DFT results

HSE06 on r²SCAN geometries gives an O atom (bonded to 2 In and 1 Ga; 3.95 Å from the defect) at interstitial H (charge -1; as H on metal; nearest metals Zn at 1.8 Å, In at 1.9 Å, Ga at 2.9 Å, Zn at 3.1 Å and In at 3.1 Å) in amorphous multicomponent oxide with In, Ga and Zn cations in a mole ratio of 3:2:1 (remark: such values missed their lab check; a learned potential made the glass; usually not the lowest form at this charge) a ¹⁷O NMR quadrupolar coupling parameter C_Q of 6.13 MHz.

r²SCAN+rVV10 gives the reaction Si-C + CH3OH → Si-OCH3 + H-C of one molecule with one Si-C bond in hydrogenated a-SiCN containing 39 atom % H (Si36N22C28H54 supercell) (at one 1.89 Å bond picked for a low product, with the attacked Si bonded to 1 H, 1 N and 2 C, and the leaving C to 1 H and 3 Si at angles of 90°, 110° and 146° to the bond, in the product) (remark: the glass is a bond-switching model) a distance between the attacked Si and the leaving C of 3.78 Å, a distance between the attacked Si and the O of the molecule of 1.66 Å, a separation between the incoming molecule's O and the transferred H of 3.69 Å and a d(C_leaving–H_transferred) of 1.10 Å.

harmonic transition-state theory on RPBE//rev-vdW-DF2 gives the reaction Al(dmap)Cl2* → AlCl2* + dmap* on Al-terminated θ-CuAl2(001) (dmap: 1-dimethylamino-2-propoxide) a log₁₀ of the forward rate constant k_f (s⁻¹) at 200 °C of -0.9, a log₁₀ of the forward rate constant k_f (s⁻¹) at 300 °C of 1.7, a log₁₀ of the forward rate constant k_f (s⁻¹) at 400 °C of 3.5, a log10 of the backward rate constant in site⁻¹ s⁻¹ at 300 °C and unit coverages of 3.2 and a log10 of the reactive uptake coefficient per gas-surface collision at T = 300 °C of -12.7.

rev-vdW-DF2 gives the reaction Al(CH3CH(CH2)CH3)3Cl* + CoCl* → Al(CH3CH(CH2)CH3)2Cl* + Co(CH3CH(CH2)CH3)Cl* on Al/Co-terminated CoAl(110) (remark: this method missed its lab check; the program warned about an electronic state; further bonds break past the saddle) a transition-state energy relative to the separately adsorbed reactants of 0.94 eV.